First-principles data

Mo growth on Mo(110) by thermal ALD, half-cycle A: MoO<sub>2</sub>Cl<sub>2</sub>, half-cycle B: SiH(CH<sub>3</sub>)<sub>3</sub>, doses: 10 Pa for 2 s then 100 Pa for 10 s, with 5 s purges / a mean-field microkinetic model on optB88-vdW//rev-vdW-DF2 (worse than guessing on published processes) (remark: this model missed its lab check; some by-products' volatility is assumed; saturation is unsure, as dense layers rebuild the surface; no growth of Mo, with solid SiO2 favoured; that may be false, as this functional puts deposition too far uphill; not yet steady) / net Mo growth per cycle at 400 °C 0.022 atoms/nm²
P42/nmc tetragonal HfO<sub>2</sub>, Gd on 6.25% of cation sites, compensating O vacancies on 1.56% of O sites, in-plane lattice fixed to the polar phase's (111) plane at -2% biaxial strain, most stable orientation of this phase, one Hf<sub>30</sub>Gd<sub>2</sub>O<sub>63</sub> special quasirandom structure / r2SCAN+rVV10 (remark: not checked against measurements; the tetragonal cell is distorted, and is tetragonal only on average) / tr(ε<sub>∞</sub>)/3 4.64
an isolated pair of neutral Kr and Mo atoms, lowest electronic state found, relative to the separate atoms / scalar-relativistic Hartree-Fock (remark: not checked against measurements) / interaction energy ΔE<sub>int</sub> at 1.3 Å 62.92 eV / interaction energy ΔE<sub>int</sub> at 1.4 Å 43.53 eV / interaction energy ΔE<sub>int</sub> at 1.5 Å 30.54 eV / interaction energy ΔE<sub>int</sub> at 1.6 Å 21.67 eV / interaction energy ΔE<sub>int</sub> at 1.8 Å 11.28 eV / interaction energy ΔE<sub>int</sub> at 2 Å 5.755 eV
amorphous HfO2 with 6.7 OH per nm², reaction O-H* + HfCpCl3 → O-HfCl3* + CpH (HfCpCl3 = trichloro(cyclopentadienyl)hafnium) at a full inhibitor layer of (dimethylamino)trimethylsilane (bound by SiMe3(NMe2) + H* → SiC3H9* + C2H7N; 2.5 per nm²), 1.19 nm² cell / ωB97M-V//r2SCAN+rVV10 (remark: not checked against measurements; one patch of a glass that a learned potential made) / E<sub>TS</sub> relative to the separated reactants 0.83 eV / reaction barrier from the adsorbed state 1.71 eV / increase in TS energy caused by the inhibitor, relative to the uninhibited surface, each at its best site 1.97 eV / adsorbed-product state energy with respect to the isolated reactants -0.43 eV / energy of the separated products relative to the separated reactants -0.37 eV
bare TiN (100) substrate, surface Ti atom (bonded to 5 N, and to F of the adsorbate; 0.1 Å above the adsorbate-free surface's top heavy atom) beside reacted HF (split into F (on Ti) and H (on Ti)), adsorbed at a surface density of 0.86 × 10¹⁴ per cm² / PBEsol ΔSCF on r2SCAN+rVV10 geometries (remark: its lab check passed, but had no case like this; its calibration, in a metal, may not carry over; other products may be lower) / BE(Ti 2p3/2) relative to the Fermi edge with single-line experimental calibration 455.57 eV
an isolated pair of neutral V and Ta atoms, lowest electronic state found, relative to the separate atoms / scalar-relativistic PBE0 (remark: not checked against measurements) / interaction energy ΔE<sub>int</sub> at 0.3 Å 9350.3 eV / interaction energy ΔE<sub>int</sub> at 0.35 Å 6224.6 eV / interaction energy ΔE<sub>int</sub> at 0.4 Å 4234.4 eV / interaction energy ΔE<sub>int</sub> at 0.45 Å 2943.2 eV / interaction energy ΔE<sub>int</sub> at 0.5 Å 2099.0 eV / interaction energy ΔE<sub>int</sub> at 0.6 Å 1136.5 eV
oxygen interstitial defect in a-In-Zn-O, In/Zn = 1/2, where, in charge state 0, a peroxide bond joins an O with 2.23 and 2.32 Å bonds to In and an O with 2.19, 2.29 and 2.41 Å bonds to In / DD-PBE0 (remark: a learned potential made the glass; not checked against measurements, and a related check on crystals missed; a single hole may be bound too weakly; one site in one model) / effective electron correlation energy (U) -0.76 eV
gaseous RuMe⁻, triplet, anion of: methylruthenium / ωB97M-V//ωB97X-D3(BJ) (remark: the singlet is spin-contaminated, so the true gap is probably about twice this; spin-contaminated) / electronic energy of the singlet state with respect to the triplet state 0.51 eV
gas-phase reaction MoO2HF → MoO2 + HF / transition-state theory on r2SCAN-D4//ωB97M-V (remark: not checked against measurements; the saddle lies below the separated products; the program warned about an electronic state; the products need a change of spin) / log10 of the high-pressure-limit unimolecular rate constant k∞ in s⁻¹ at 200 °C -18.0 / log10 of the high-pressure-limit unimolecular rate constant k∞ in s⁻¹ at 300 °C -12.5 / log10 of the high-pressure-limit unimolecular rate constant k∞ in s⁻¹ at 400 °C -8.6
low quartz (SiO<sub>2</sub>), Cu at an interstitial site, charge +2, spin 1/2, about C1 symmetry, nucleus: Cu with 4 O at 1.89 to 2.26 Å, part of the defect and with the most spin / HSE (remark: transition-metal guests' couplings missed their lab check; much of the isotropic part may be the PAW potential's error; the orbital term is left out, and may be large) / A<sub>iso</sub>(⁶³Cu) 128 MHz
Si-terminated CoSi<sub>2</sub>(111) surface with one Si atom at 4.5 Å depth replaced by Br / BEEF-vdW on rescaled rev-vdW-DF2 geometries (remark: the same calculation in rev-vdW-DF2 missed its lab check on pure metals; the thin clean slab is slightly more stable with its upper planes slid) / E<sub>f</sub>(Br_Si) vs. HBr(g) − 0.5 H<sub>2</sub>(g) and solid Si 3.40 eV / solute segregation energy (zero at the corresponding site 6.1 Å deep, negative where this site is more stable) -0.02 eV
the gas-phase reaction GeCl3(OSiH3) → GeCl3 + OSiH3 / a collision-limit estimate on PBE0-D3(BJ) (remark: not checked against measurements) / upper-bound log10 k(p→∞) at 200 °C, with k in s⁻¹ -25.9 / upper-bound log10 k(p→∞) at 300 °C, with k in s⁻¹ -18.1 / upper-bound log10 k(p→∞) at 400 °C, with k in s⁻¹ -12.7
silylation channel of the gas-phase TiBr<sub>4</sub> + SiH<sub>4</sub> reaction leading to Ti(SiH<sub>3</sub>)Br<sub>3</sub> + HBr / transition-state theory with Eckart tunneling on PW6B95-D3(BJ)//ωB97X-D3(BJ) (remark: not checked against measurements) / log₁₀ of the second-order rate constant (cm³ molecule⁻¹ s⁻¹) in the infinite-pressure limit at 100 °C -38.2 / log₁₀ of the second-order rate constant (cm³ molecule⁻¹ s⁻¹) in the infinite-pressure limit at 200 °C -32.6 / log₁₀ of the second-order rate constant (cm³ molecule⁻¹ s⁻¹) in the infinite-pressure limit at 300 °C -29.0 / log₁₀ of the second-order rate constant (cm³ molecule⁻¹ s⁻¹) in the infinite-pressure limit at 400 °C -26.3
Mo(NH<sub>2</sub>)(PF<sub>3</sub>)* dissociation to Mo(NH)(PF<sub>3</sub>)* and H* on the Mo/N termination of β-Mo<sub>2</sub>N(001) / harmonic transition-state theory on RPBE//rev-vdW-DF2 / lg(k<sub>fwd</sub>/s⁻¹) at 200 °C 1.0 / lg(k<sub>fwd</sub>/s⁻¹) at 300 °C 3.1 / lg(k<sub>fwd</sub>/s⁻¹) at 400 °C 4.6 / common logarithm of the rate constant of the back reaction in s⁻¹ per site, at 300 °C and unit coverages 2.5
Si-O cleavage by aqueous HF/CH3COOH in a Si(OH)<sub>2</sub>F-OSi(OH)<sub>3</sub> cluster representing SiO<sub>2</sub>, 3 extra explicit H2O, [preassociated etchant] = 1 M, associative mechanism / ωB97M-V/C-PCM//B3LYP-D4 (remark: this method missed its lab check) / Gibbs free energy change from the separated reactants to the product complex at 25 °C 6.1 kJ mol⁻¹
amorphous TiO<sub>2</sub> with 4.1×10¹⁴ OH/cm², reaction [C4H11O3P]* + Ru(tmm)(CO)3 → [C4H11O3P]Ru(tmm)(CO)2* + CO (Ru(tmm)(CO)3 = tricarbonyl(trimethylenemethane)ruthenium) at a full inhibitor layer of butylphosphonic acid (bound by BuPO3H2 + OH* → PC4H10O3* + H2O; 3.4 per nm²), 1.46 nm² supercell / ωB97M-V//r2SCAN+rVV10 (remark: not checked against measurements; one patch of a glass that a learned potential made; the separated products may be too high) / energy of the separated products relative to the separated reactants 0.56 eV